- CuKP<sub>2</sub>O<sub>6</sub> (C2/c): r2SCAN number of electrons in occupied 3p states per K atom 6.0, K 3p-band center vs. VBM (occupied states) -12.68 eV, number of electrons in occupied 3d states per Cu atom 9.7, Cu 3d-band center vs. VBM (occupied states) -0.35 eV, number of electrons in occupied 3p states per P atom 1.0, P 3p-band center vs. VBM (occupied states) -7.19 eV
- Pd4Pt3Cu2 (C2/m): r2SCAN average volume per atom 14.3 Å^3/atom
- ZnRh<sub>5</sub>Fe<sub>2</sub>B<sub>2</sub> (P4/mbm): r2SCAN net spin moment 0.88 μB per atom
- calcium scandate (Pnma): r2SCAN shear elastic modulus 92.0 GPa, elastic modulus 231 GPa, Poisson's ratio σ 0.26, calculated density 3.92 g/cm³, K 156 GPa, A<sub>U</sub> 0.17 [lab value: density = 3.89 g/cm³]
- CuZn<sub>3</sub>O<sub>9</sub>P<sub>2</sub> (C2/m): r2SCAN shifted to the HSE06 gap n<sub>∞</sub> 1.75, high-frequency dielectric constant ε<sub>∞</sub> 3.06, refractive index at a wavelength of 589 nm 1.78, zero-frequency electronic birefringence Δn(0) 0.062, birefringence at a wavelength of 589 nm 0.077, Abbe number V<sub>d</sub> 34
- FePd5Zn4 (P4/mmm): r2SCAN (remark: metallic, and in good metals electrons carry most of the heat) ratio of bulk to shear moduli (K/G) 3.01, longitudinal sound velocity 4.73 km/s, shear sound velocity 2.27 km/s, Debye sound velocity v<sub>D</sub> 2.55 km/s, θ<sub>Debye</sub> 316 K, κ<sub>min</sub> 0.89 W/(m·K)
- NpH2Cl8 (C2/m): r2SCAN+rVV10 average volume per atom 25.2 Å^3/atom
- ordered Mg<sub>0.2</sub>Zn<sub>0.8</sub> (Cmcm): r2SCAN shear elastic modulus 28.2 GPa, elastic modulus 74.7 GPa, Poisson's ratio σ 0.33, calculated density 6.08 g/cm³, K 69.2 GPa, A<sub>U</sub> 1.1
- NpRa<sub>2</sub>S<sub>6</sub> (P4<sub>2</sub>/nmc): r2SCAN+rVV10 net spin moment 0.33 μB per atom
- CuCo<sub>2</sub>Y<sub>5</sub> (I4/mcm): r2SCAN net spin moment 0.00 μB per atom
- CdCuDy (P-62m): r2SCAN density of states at the Fermi energy 0.59 per eV per atom
- CoEuOSe (P6<sub>3</sub>mc): r2SCAN average QTAIM atomic volume of Eu 18.4 Å^3, average QTAIM atomic volume of Co 13.5 Å^3, average QTAIM atomic volume of O 15.0 Å^3, average QTAIM atomic volume of Se 27.9 Å^3
- SrMnAs<sub>2</sub>O<sub>8</sub> (C2/m): HSE06 theoretical smallest direct gap 3.52 eV
- FeTl<sub>2</sub>CsCl<sub>5</sub> (I4/mcm): r2SCAN+U+rVV10 largest local spin moment inside an integration sphere 3.48 μB
- silver zinc phosphate (P2<sub>1</sub>): r2SCAN theoretical smallest direct gap 2.56 eV
- Al<sub>3</sub>GaNiY (Cmcm): r2SCAN average QTAIM atomic volume of Y 15.7 Å^3, average QTAIM atomic volume of Ni 28.5 Å^3, average QTAIM atomic volume of Ga 23.9 Å^3, average QTAIM atomic volume of Al 11.2 Å^3